## ordered GaTa0.5Nb1.5O6 in Cmmm
r2SCAN meta-GGA results
mass per unit volume: 6.56 g cm⁻³
decomposition energy (negative if stable): 19 meV atom⁻¹
cohesive energy: 6.39 eV/atom

## BaNb4O6 in P4/mmm
r2SCAN meta-GGA results
mass per unit volume: 6.96 g cm⁻³
decomposition energy (negative if stable): -3 meV atom⁻¹
cohesive energy: 6.74 eV/atom
total density of states (TDOS) at E_F: 0.21 per eV per atom